r²SCAN run on L12 trinickel silicide finished: average DOS within approximately ±0.2 eV of the Fermi level = 0.548 states/eV per atom, average band velocity magnitude at E_F = 1.572 10⁵ m/s, direction-averaged Drude plasma frequency = 1.973 eV, orientation-averaged ρλ product = 22.72 10⁻¹⁶ Ω m²
r2SCAN50 run on Cs3RbNi2O4 (Amm2) finished: maximum local spin moment = 1.686 μB, energy relative to the composition-weighted average of Cs2NiO2 and Rb2NiO2 in their I4/mmm forms = 7.650 meV/atom
LDA run on KCuS (P-6m2) finished: V/N = 20.0 Å3/atom
LDA run on rocksalt lead(II) selenide (Fm-3m), applied [001]–[110] shear of +3.6% finished: lowest zone-centre optic mode frequency (negative when imaginary) = 24.52 cm^-1